Calculated properties

KRbNaIrBr6 (Cm) by DFT-r2SCAN (remark: doubtful: it includes the strain energy of another functional's geometry) => ΔH_mix relative to Rb2NaIrBr6 (P-3m1) and K2NaIrBr6 (P-3m1) 0.306 meV per atom